First-principles data

formula	symmetry	case	theory	remark	work function Φ [eV]
IrLa₂MgO₆	-	(010) slab, about 8 Å thick, with Se for the outermost O	HSE	-	4.9
Hf₆N₅	C2/m, No. 12	(110) facet, 13.7 Å film	GGA-PBEsol	-	3.6
Bi₂PdCa₆	P6̄2m, No. 189	(101̄0) facet, 21.7 Å film	DFT-LDA	-	3.0
Ag₂AuMg₃	-	(101) slab, about 9 Å thick ({310} on the underlying cubic axes), with Cd for the outermost Ag	GGA-PBEsol	-	3.7
Pt₂TiScCa	I4̄m2, No. 119	(100) facet, 13.1 Å film	rev-vdW-DF2	-	3.4
ThIrAl	P-62m	(10-10) surface, 18.5 Å film	r2SCAN+D3(BJ)	-	2.9
Mn5Ge	Cmmm	(100) surface, 3.7 Å film	HSE	doubtful	4.0
D023 Ag₃Mg	-	(100) facet, 4.1 Å film	GGA-PBEsol	doubtful	4.3
Ru₃Ti₂Sc	P4/mmm, No. 123	(101) facet, 11.7 Å film	r2SCAN+SOC	-	3.6
Ag₄Au	-	(001) slab, about 10 Å thick ({100} on the underlying cubic axes), with Li for the outermost Ag	HSE	-	2.8
Rh2CoAl3	P4/mmm	(110) surface, 8.3 Å film	vdW-DF2	-	5.1
TaBa₂As₃	-	(100) slab, about 13 Å thick (on the ordered crystal's own axes), with Sb for the outermost As	optPBE-vdW	-	2.9